Mg2TiO4 (space group P4122), F substituting for O (next to 3 Mg and 1 Ti), 1 in 16 by PBE+U => net spin moment of the cell 1 μB, largest spin moment on one atom 0.519 μB
HgCd2S2Se (space group P3m1), point defect V_Cd⁰ (next to 1 S and 3 Se), 24-atom cell by GGA-PBE (remark: doubtful: the moment doesn't fit the electron count, so bands are partly filled on this k-mesh) => net spin moment of the cell 0.761 μB, largest spin moment on one atom 0.063 μB